Calculated properties

formula  symmetry  case  method  remark  result
Ba$_2$CdO$_3$  Imm2, #44  -  r²SCAN+rVV10  -  magnetic moment per atom 0.0 Bohr magnetons per atom
technetium(III) bromide  Pmmn, #59  spin polarisation off  r²SCAN+rVV10  -  formation energy -0.4 eV/atom
NaCu$_9$  P$\bar{3}$, #147  -  r²SCAN+rVV10  -  modulus of rigidity (G) 16 GPa; elastic modulus 44 GPa
Na2Si25C24H15I  P1  -  DFT-r2SCAN  -  B$_0$ 55 GPa
Rb$_2$MgHfO$_2$F$_4$  P4/mmm, #123  -  DFT-r2SCAN  -  density 5.68 g/cc; cohesive energy 5.30 eV/atom
Li3Pd2  I4/mmm  -  r²SCAN+D4  -  computed band-gap energy 0.0 eV
MgNi4P2  P42/mnm  -  DFT-r2SCAN  -  B$_0$ 175 GPa
Ca2SiS4  Pnma  -  r²SCAN+rVV10  -  atomic volume 24 Å³/atom
Ni3GaSn2  P6/mmm  -  DFT-r2SCAN  -  atomic volume 16 Å³/atom
NaLaBiSb$_3$O$_{11}$  P23, #195  -  DFT-HSE06  -  computed band-gap energy 2.9 eV
AgHgVO$_4$  Imma, #74  -  DFT-r2SCAN  -  formation energy -1.4 eV/atom
KNa$_7$Ba$_4$Mg$_4$(PO$_4$)$_8$  P1, #1  -  DFT-r2SCAN  -  B$_0$ 83 GPa
NiGaSn  R-3m  -  DFT-r2SCAN  -  magnetic moment per atom 0.0 Bohr magnetons per atom
(102)-oriented CoNiPt$_2$ surface  P4/mmm, #123  -  RPBE  on (102), O next to Co, H to Ni and Pt  final-state energy E$_{FS}$ for H$_2$O dissociation (adjacent fragments, RPBE) 0.11 eV
Sr$_2$NiSbO$_6$  I4/m, #87  -  DFT-r2SCAN  -  B$_0$ 151 GPa
Nd6CuW2O13Cl5  P-1  (010) surface  r²SCAN+rVV10  -  γ$_{surf}$ 0.8 J m⁻²
Lu$_2$Ti$_2$O$_5$Se$_2$  R3m, #160  -  DFT-r2SCAN  -  elongation of the Wulff shape 1; flatness of the minimum-surface-energy crystal shape 10.91; Wulff area fraction of the main facet family 86 %
(21$\bar{3}$0)-oriented wurtzite lithium bromide surface  P6$_3$mc, #186  -  r²SCAN+rVV10  -  γ$_{surf}$ 0.3 J m⁻²
Pb$_2$PtSn$_3$O$_{12}$  P2/c, #13  -  DFT-HSE06  -  computed minimum direct band gap 1.59 eV; bandgap calculated with spin–orbit coupling (SOC) 1.34 eV
(0001)-oriented Mg$_3$Nb$_6$O$_{11}$ surface  P$\bar{3}$m1, #164  -  DFT-r2SCAN  may be polar  γ$_{surf}$ 1.6 J m⁻²
marcasite-type NiSe2  Pnnm  -  r²SCAN+rVV10  -  magnetic moment per atom 0.0 Bohr magnetons per atom
K$_2$Li$_2$BaNiAs$_2$S$_2$  Pmma, #51  -  r²SCANh  -  computed minimum direct band gap 1.17 eV; bandgap calculated with spin–orbit coupling (SOC) 1.15 eV; density 3.53 g/cc; formation energy with respect to competing phases 51 meV per atom
Ti4Au2SiC2  P63/mmc  -  DFT-PBEsol  -  modulus of rigidity (G) 90 GPa; elastic modulus 231 GPa
Cr23C6-type Ni$_{23}$B$_6$  -  -  DFT-r2SCAN  -  B$_0$ 239 GPa